We ran DFT (LDA) on LuIn2Bi2As (space group P-6m2) and found that its density of states within about 0.2 eV of the Fermi energy is 0.071 states/eV per atom.